Formula	Symmetry	System	Theory	Remark	Result	experimental value
Pd-Ni compound PdNi₄	I4/mmm	-	PBEsol	-	C13 187.1 GPa; C33 277.3 GPa; C44 135.7 GPa; max. atomic spin moment ms 0.693 μ_B; polycrystalline Poisson's ratio ν (Hill average) 0.314; longitudinal sound velocity vl (polycrystalline) 5.884 km/s	-
La-Zn-Al compound LaZnAl	Imm2	(100) slab, t_film = 4.6 Å	WC	-	computed band gap Eg 0.00 eV	-
Ti-Mo-Pt compound Ti₃Mo₂Pt	Cmmm	-	OFR2	-	computed band gap Eg 0.00 eV	-
Ta₃CSe₃	R3̄	two-dimensional structure, 2L	rVV10	-	D(E) averaged from about 0.2 eV below to about 0.2 eV above EF 0.461 states/eV per atom	-
Ir-Rh-Al compound Ir₃RhAl₄	I4/mmm	(100) slab, t_film = 6.3 Å	r²SCAN+SOC	-	computed band gap Eg 0.00 eV	-
Pt-Ni-Ga compound PtNiGa	C2/m	(100) slab, t_film = 12.0 Å	HSE06	-	workfunction 4.74 eV	-
ordered Hg₀.₅Zn₀.₅S₀.₂₅Te₀.₇₅	Cm	-	SevenNet-l3i5 (machine-learned potential)	-	shear modulus (VRH average) 13.36 GPa; E_VRH 35.92 GPa; polycrystalline Poisson's ratio ν (Hill average) 0.345; longitudinal sound velocity vl (polycrystalline) 2.962 km/s; polycrystalline shear wave velocity 1.442 km/s; elastic Debye temperature θD 154.2 K	-
Nb3VO8	C2/m	-	PBEsol	doubtful: two programs disagree under PBEsol	formation energy per atom -2.45 eV atom⁻¹	-
ZrTaCo3Ni	R3m	-	BEEF-vdW	doubtful: the average over energy may be far from the value at the Fermi level itself, and can even change the other way	D(E) averaged from about 0.4 eV below to about 0.4 eV above EF 1.366 states/eV per atom	-
NbRh2Al3	P4/mmm	(110) surface, 8.3 Å film	rev-vdW-DF2	doubtful: it includes the strain energy of another functional's geometry	surface energy γ 2.11 J m-2	-
K₂AgAuS₂ (potassium silver gold sulfide)	C2/m	(100) slab, t_film = 12.1 Å	HSE03	-	electron affinity 1.73 eV	-
wurtzite magnesium telluride	-	palladium substitutional on magnesium, substitution level 1/36	LDA	-	computed largest energy gap near the Fermi level 1.556 eV; computed gap between the highest occupied and lowest unoccupied levels 0.000 eV	undoped MgTe (β, wurtzite, P63mc): band gap = 3.49 eV (direct)
PdSn	Pnma	(110) surface, 5.0 Å film	HSE06	doubtful	workfunction 4.66 eV	-
Ti5Ru4Ga	P4/mmm	-	HSE06	-	D(E) averaged from about 0.4 eV below to about 0.4 eV above EF 0.357 states/eV per atom	-
TiVO₄ (titanium vanadium oxide)	Pnc2	neutral missing vanadium atom, 24 atoms per supercell, pure elements as reference	LDA	doubtful: it includes the strain energy of another functional's geometry	formation energy E_f 7.08 eV	-
Ti₂Si₃ (titanium silicide)	Fmmm	neutral interstitial hydrogen, periodic cell with 30 atoms	r2SCAN	-	D(E) averaged from about 0.4 eV below to about 0.4 eV above EF 0.336 states/eV per atom	-
Ni-Cu-Al compound NiCu₅Al₆	Cmmm	neutral missing aluminum atom (next to 6 Al, 6 Cu and 2 Ni), 36 atoms per supercell, pure elements as reference	PET-OMat-S (machine-learned potential)	-	formation energy E_f 0.74 eV	-
Nb-Cr compound Nb₅Cr	Cmmm	neutral missing chromium atom, periodic cell with 24 atoms	HSE06	-	D(E) averaged from about 0.4 eV below to about 0.4 eV above EF 0.970 states/eV per atom	-
La₃SbO₇	Cmcm	neutral missing lanthanum atom (7-fold site), 44 atoms per supercell, pure elements as reference	HSE06	-	formation energy E_f 14.55 eV	-
Ca-Y-Ag compound Ca₅YAg₃	Amm2	-	rMS-RPBEl	-	D(E) averaged from about 0.4 eV below to about 0.4 eV above EF 0.831 states/eV per atom	-
TlHF₂	I4/mcm	(100) slab, t_film = 8.8 Å	PBEsol	-	ionization energy 6.85 eV	-
body-centered cubic gold	-	(311) slab, t_film = 9.3 Å	r2SCAN	-	workfunction 5.20 eV	Au (phase not stated): work function = 5.1 eV (clean surface in vacuum)
Cd4HgSSe4	Imm2	(100) surface, 4.3 Å film	HSE06	-	computed band gap Eg 2.46 eV	-
Sc-Fe-Al compound ScFeAl₂	P4/mmm	neutral missing aluminum atom, 32 atoms per supercell, pure elements as reference	HSE06	doubtful: it includes the strain energy of another functional's geometry	formation energy E_f 0.31 eV	-
HfPt6Cu	P4/mmm	neutral Hf vacancy, 32-atom cell	SOGGA	-	D(E) averaged from about 0.4 eV below to about 0.4 eV above EF 0.880 states/eV per atom	-
SnSi6Ge7	Cm	C substituting for Ge (site 7 of 7), 1 in 21	r2SCAN	-	substitution energy E_sub 1.43 eV	-
ordered In₀.₂Al₀.₈P	I4̄	(100) slab, t_film = 13.1 Å	rMS-RPBEl	-	computed Eg^dir 1.081 eV	-
Fe-Co-Ni compound FeCoNi₃	P3m1	ruthenium substitutional on cobalt (next to 6 Co, 3 Fe and 3 Ni), doped with 12.5% ruthenium	OFR2	-	D(E) averaged from about 0.4 eV below to about 0.4 eV above EF 1.165 states/eV per atom; spin polarization near the Fermi level -47.96 %; total magnetization of the cell 44.94 μ_B; max. atomic spin moment ms 2.511 μ_B	-
Sr₂CoCuP₂ (strontium cobalt copper phosphide)	P6̄m2	(112̄0) slab, t_film = 3.9 Å	HSE12s	-	total magnetic moment per atom 0.33 μB/atom	-
TaMoS₂Se₂	-	nitrogen substitutional on sulfur (next to 2 Mo and 1 Ta) in a sheet, substitution level 1/12	PET-OMAD-S (machine-learned potential)	-	substitution energy E_sub 1.47 eV	-
Sr-Zn-Bi compound Sr₈ZnBi₅	I4̄	neutral bismuth self-interstitial, 28 atoms per supercell, pure elements as reference	PBEsol	doubtful: a label or description may not fit the structure that was computed	formation energy E_f -1.91 eV	-
ordered HfNiSi₁.₂₅Ge₀.₇₅	Cm	-	PBEsol	-	B0 162 GPa	-